Compound & System & Method & Remark & ¹¹⁵In C_Q [MHz] & EFG asymmetry parameter η \\
\hline
am-InGaZnO4 & In atom (bonded to 6 O; 3.24 Å from the defect) at interstitial H (charge -1; as a hydroxyl; nearest metals In at 2.4 Å, Zn at 2.5 Å, Ga at 2.6 Å, Zn at 2.9 Å and In at 3.0 Å) & r2SCAN & such values missed their lab check, which had only other elements; a learned potential made the glass; the structure isn't a minimum in HSE06; it may ionize in a larger cell; metals trap two of the electrons, and in HSE06 such forms are almost never as stable as charge +1; the sign means little, as η is near 1 & -193 & 0.98 \\